Computed values

| crystal | space group | system | functional | remark | result |
|---|---|---|---|---|---|
| hexagonal MoTe2 | - | Ru interstitial defect | DD-RSH-CAM | a lower state may be missing; less sure for a partly filled d or f shell; this method missed its lab check | transition level above valence band (+1/0) 0.33 eV; transition level below conduction band (+1/0) 0.81 eV; transition level above valence band (0/-1) 0.81 eV; transition level below conduction band (0/-1) 0.33 eV |
| Mg,W-codoped polar orthorhombic ZrO2 (Pca2₁) with 6.25% Mg and 6.25% W on the cation sites | - | cell and ions relaxed to zero stress, single Zr28Mg2W2O64 SQS cell | HSE06 on r2SCAN+rVV10 geometries | not checked against measurements | calculated band gap (counting any defect levels) 4.03 eV |
| bilayer of WSiGeN4 (N-Ge-N-W-N-Si-N from the bottom) on MoSi2N4 sliding from AbBcBbA BcCaCcB to AbBcBbA CaAbAaC stacking | - | anion positions in capital letters, lowest plane first, strained to remove the lattice mismatch | optB86b-vdW | not checked against measurements | lattice constant 2.929 Å; change in the electrostatic potential step (vacuum above minus below) -223.0 mV; switchable 2D polarization (half the magnitude of the change in the vertical dipole per area) 0.987 pC/m; peak interlayer shear stress (out of AbBcBbA BcCaCcB stacking) 561 MPa |
| In-Ga-Zn oxide (amorphous, 3:2:1 metal atomic ratio) | - | O atom (neighbours Ga at 1.80 Å (which has 4 O), In at 2.15 Å (6 O), In at 2.22 Å (6 O); 2.6 Å from the defect) at an O vacancy (charge 0; the missing O was bonded to 1 In, 2 Ga and 1 Zn; nearest metals Ga at 1.8 Å, In at 1.8 Å, Zn at 2.5 Å, Ga at 2.5 Å and Ga at 3.5 Å) | HSE06 ΔSCF on r2SCAN geometries | not checked against measurements; a learned potential made the glass | core-level O 1s binding-energy shift (relative to its element's mean in the defect-free film) 0.40 eV |
| rearranged form of amorphous Si3N4 with NH2 and NH, after adsorbing 3.4 HF per nm² | - | removal of one surface atom as NH3(g), 1.16 nm² cell | HSE06//r2SCAN+rVV10 | not checked against measurements; a rebuilt layer, which a real surface needn't reach; an upper bound; one patch of a glass that a learned potential made; the starting surface has a lower form | removal energy (at the easiest site found, with any ligands taken from the surface) 1.39 eV |
| non-crystalline GeO2 | - | one H2 molecule, at one cell's bottleneck, in a ring of 11 Ge and 11 O atoms, centred 2.15 Å from the nearest atom of the undisturbed glass, closest contact H to O 2.08 Å, at the transition state | r2SCAN+rVV10 | a learned potential made the glass | Bader charge of the molecule 0.01 e; bond length in the molecule 0.746 Å; largest displacement of an atom of the glass 0.23 Å; strain energy of the glass 0.18 eV |
| hydroxylated hexagonal La2O3(0001), with 10.0 OH per nm² | - | reaction O-H* + AlEt3 → O-AlEt2* + C2H6 (first ligand exchange), 1.20 nm² cell | HSE06-D3(BJ)//r2SCAN+rVV10 | not checked against measurements | adsorption energy before reaction (negative if bound) -2.65 eV; reaction energy (from the separated reactants to the separated products) -3.56 eV; reaction energy (from the separated reactants to the separated products, at the best site found) -3.66 eV; reaction energy (from the separated reactants to the adsorbed products, before desorption) -3.93 eV; desorption energy of the gaseous product 0.38 eV |
| bare wurtzite ZnO(10-10) | - | surface O atom (bonded to 3 Zn, and to Al of the adsorbate; 0.1 Å above the adsorbate-free surface's top heavy atom; O-Zn 2.00 to 2.12 Å, O-adsorbate Al 1.81 Å) beside the adsorbed product of the step AlMe2(OiPr) → AlMe(OiPr)* + Me*, coverage 0.75 per nm² | HSE06 ΔSCF on r2SCAN+rVV10 geometries | its lab check passed, but had no case like this; the product may have lower forms | core-level O 1s binding energy (from the vacuum level of the adsorbate-free surface, calibrated to one measured line) 535.53 eV; core-level O 1s binding-energy shift (relative to the substrate's own line) 0.16 eV |
| (101) surface of α-cristobalite SiO2 with a single-silanol density of 4.9 nm⁻² | - | V atom (in C3H8O2V; bonded to 2 O and H, and to O of the surface) of the adsorbed product of the step O-VO(OiPr)2* → O-VHO(OiPr)* + Me2C=O (earlier: VO(OiPr)3 binds at O-H and loses OiPr as iPrOH), θ = 0.61 nm⁻² | PBEsol ΔSCF on r2SCAN+rVV10 geometries | its lab check passed, but had no case like this; its calibration, in a metal, may not carry over; the product may have lower forms; less sure, as electrons probably drifted into a level that the hole pulls down; less sure for a transition metal in a compound | core-level V 2p3/2 binding energy (from the vacuum level of the adsorbate-free surface, calibrated to one measured line) 522.14 eV |
| reaction Si3H8* + Cl* → SiH3SiH2SiH2* + HCl* on Si-terminated CoSi2(111) precovered with 9.0 Cl per nm² | - | supercell area of 1.12 nm² | harmonic transition-state theory on optB88-vdW//rev-vdW-DF2 | the same calculation in rev-vdW-DF2 missed its lab check on clean surfaces' barriers; the surface itself rearranges; the layer rearranges into a higher form than its reference, and a lower one may exist; the barrier may be too high, as the path starts above the reactants' lowest state; may include a further rebuilding of the surface; a lower path may have been missed; only an estimate, as no saddle converged | log10 of the forward rate constant in s⁻¹ (200 °C, per site at unit coverages) -29.2; log10 of the forward rate constant in s⁻¹ (300 °C, per site at unit coverages) -22.1; log10 of the forward rate constant in s⁻¹ (400 °C, per site at unit coverages) -17.2; log10 of the backward rate constant in s⁻¹ (300 °C, per site at unit coverages) -14.5 |
| tetragonal ZrSiO4 | I41/amd | vacant O site adjacent to O-site F, charge state -2, total spin 1/2, point group approx. Cs | PBEsol on HSE06 geometries | - | net spin on all the F atoms 0.00 electrons; net spin on all the O atoms 0.26 electrons; net spin on all the Si atoms 0.19 electrons; net spin on all the Zr atoms 0.55 electrons |
| freestanding (001)-oriented antipolar Pbca HfO2 thin film with a thickness of 6 cation layers | - | clean film indexed on a 10.0 × 5.2 × 5.0 Å cell, 1 Si_Hf per 52 Å² surface supercell, dopants just beneath the outermost cation layer | LDA on r2SCAN+rVV10 geometries | not checked against measurements; includes a lasting rearrangement of the host | solution energy (taking up α-cristobalite and giving off monoclinic HfO2) 0.202 eV per Si; change on doping in the vacuum-level step (face near the dopants minus far face) -0.29 eV |
| ferroelectric LiTaO3 | R3c | As interstitial defect | r2SCAN with HSE06 band edges | a lower state may be missing; such peaks were too low in GaN | emission peak if radiative (hole capture at charge -1) 2.49 eV |
| In-Ga-Zn oxide (amorphous, 1:3:6 metal atomic ratio) | - | Zn atom (bonded to 4 O; 1.91 Å from the defect) at an O vacancy with one H 3.6 Å away (charge -1; as H on metal; the missing O was bonded to 4 Zn; the metals nearest to the vacant site are Zn at 1.6 Å, In at 1.6 Å, Zn at 1.9 Å, Zn at 3.3 Å and Zn at 3.5 Å) | DFT (r2SCAN) | not checked against measurements; a learned potential made the glass; metals trap two of the electrons, and in HSE06 such forms are almost never as stable as charge +1; without the cell's charged background, about 0.2 eV higher per unit of positive charge; with the core hole its sign may differ | initial-state Zn 1s binding-energy shift (relative to its element's mean in the defect-free film) 0.21 eV; initial-state Zn 1s binding-energy shift (relative to the same atom without the defect) 0.63 eV |
| HfO2(-111) (monoclinic, hydroxylated, terminal OH 2.3/nm², bridging OH 2.3/nm²) | - | band of the Hf-O stretch of OH bonded to two Hf (mixed with the antisymmetric W-F stretch of F bonded to Hf and W; antisymmetric Hf-O stretch of O bonded to three Hf and W; the lower in wavenumber of 2 such; one mode per cell) at the reacting site after the step O-H* + WF6 → O-WF5* + HF, 1.3 nm² surface cell | r2SCAN+rVV10 | not checked against measurements; other bonds also changed, which the equation doesn't show; the product may have lower forms; less sure, as it couples to atoms that were held | infrared intensity (per cell, field normal to the surface) 0.1 km/mol |
| hexagonal GaN | - | F interstitial defect adjacent to N-site P, charge +3, C1 symmetry, local vibrational mode: the highest of 5, mainly a stretch of N-P | PBEsol at r2SCAN's lattice | the structure may be metastable in r2SCAN | harmonic wavenumber 819 cm-1 |